Calculated properties

MoSi3C4 in Fmm2 | r2SCAN (remark: doubtful: a label or description may not fit the structure that was computed) | lattice constant a 6.351 Å | lattice constant b 6.352 Å
rhombohedral Au₄CuMg₂Sn in R3̄m, no. 166 | r2SCAN | density of states within about 0.4 eV of the Fermi level 0.275 states/eV per atom
trigonal Ge₃NiPt₂Ti₃ in P3m1, no. 156 | r2SCAN | hole mass (harmonic mean over directions) 0.762 m_e
hexagonal AlCu₁₁ in P6̄2m, no. 189, Au_Cu (site 4 of 4), site fraction 1/33 | PBEsol (remark: doubtful) | density of states within about 0.4 eV of the Fermi level 0.283 states/eV per atom